Calculated properties

crystal	symmetry	system	functional	remark	result	measured
CoPdSi2	P21	(100) surface, 4.6 Å film	DFT (r2SCAN)	doubtful: it includes the strain energy of another functional's geometry	E_surf 1.00 J/m²	-
NaYBi	I4/mmm	(100) surface, 9.6 Å film	DFT-PBE	-	mean density of states in a window of roughly ±0.2 eV centred on E_F 0.786 states/eV per atom	-
anatase TiO2	I41/amd	neutral Ti vacancy, 30-atom cell, O-rich	SevenNet-l3i5 (machine-learned potential)	-	formation enthalpy 5.52 eV	-
Cd2ZnS2Se	P3m1	(11-20) surface, 8.3 Å film	PBE0@PBE	-	computed bandgap energy 3.25 eV	-
AlAsO4	P3121	-	DFT-PBE	-	conduction-band effective mass 0.53 mₑ	-
InAl3Sb4	Pmm2	-	PBE+D3(BJ)	doubtful: it includes the strain energy of another functional's geometry	ΔE_f -0.06 eV per atom	-
IrPtAl3 (11-20)	No. 156	thickness t = 8.4 Å	WC	doubtful: it includes the strain energy of another functional's geometry	E_surf 1.76 J/m²	-
Ag2In3	P-3m1	(10-10) surface, 12.2 Å film	vdW-DF-cx	-	mean density of states in a window of roughly ±0.2 eV centred on E_F 0.475 states/eV per atom	-
YAl2Ge2	No. 164	antimony-on-germanium substitution (SbGe), on 1 of 12 sublattice sites	DFT (r2SCAN)	-	lattice parameter a 4.284 Å; c lattice constant 6.626 Å; average nearest-neighbor distance at the 4-coordinate dopant site 2.724 Å; relative variation of the volume per atom 2.287 %	-
chalcostibite CuSbS2 (100)	No. 62	thickness t = 12.0 Å	DFT-PBEsol	-	E_surf 0.47 J/m²	-
alpha-cristobalite SiO2 (001)	No. 92	thickness t = 8.8 Å	WC	doubtful: it includes the strain energy of another functional's geometry	E_surf 2.01 J/m²	SiO2 (phase not stated): mean surface energy = 0.3 J/m²
Al4Sb2AsP	No. 111	-	DFT-PBE	-	V/N 26.0 A^3/atom	-